compound; symmetry; system; method; V/N [A^3/atom]
trigonal AlO6SbSi; P3, trigonal; -; r2SCAN+rVV10; 12
monoclinic Se5Sn3; P21/m, monoclinic; -; r2SCAN+rVV10; 27
tetragonal O4Sr2V; I4/mmm, tetragonal; -; r2SCAN+U; 13
cubic Mn3Te4; P-43m, cubic; -; DFT (r2SCAN); 33
monoclinic Ga7O7Ru; P21/c, monoclinic; treated as non-magnetic; DFT (r2SCAN); 11
monoclinic Ca5Ge6O28SiTeZr3; Pm, monoclinic; -; DFT (r2SCAN); 11
trigonal GaSi5; P-3m1, trigonal; -; DFT (r2SCAN); 21
monoclinic Au2SbSe3; C2/m, monoclinic; -; r2SCAN+rVV10; 25